Compound, Symmetry, Case, Method, "C LVM energy (lowest of 3 modes, fixed host) [meV]", Second-lowest of the three local vibrational mode energies of C (host atoms fixed) [meV], ħω_max of the three C modes (fixed host) [meV]
trimolybdenum silicide, "Pm-3n, no. 223", "C trapped at a vacancy of Mo, C next to 1 Si and 5 Mo", DFT (r2SCAN), 24, 52, 58
rhodium silicide, "Pnma, no. 62", "C trapped at a vacancy of Si, C next to 5 Rh", DFT (r2SCAN), 36, 40, 51